Calcium at the carbon position in 4H-silicon carbide (4H polytype, off-center Ca_C(h), charge state +3, 1 unpaired electron) was studied in HSE (remark: rough, as its electronic state depends on the k-points), where its smallest eigenvalue of the on-site force-constant matrix of Ca equals 5.0 eV/Å², its Ca self-force constant in the principal direction of intermediate stiffness equals 14.4 eV/Å² and its on-site spring constant k_max of calcium in the direction of greatest stiffness equals 21.8 eV/Å². A substitutional calcium dopant in cubic diamond (carbon) (charge state +2, 2 unpaired electrons) was studied in HSE (remark: rough, as its spin state depends on the k-points), where its smallest eigenvalue of the on-site force-constant matrix of Ca equals 20.2 eV/Å², its Ca self-force constant in the principal direction of intermediate stiffness equals 20.4 eV/Å² and its on-site spring constant k_max of calcium in the direction of greatest stiffness equals 24.4 eV/Å².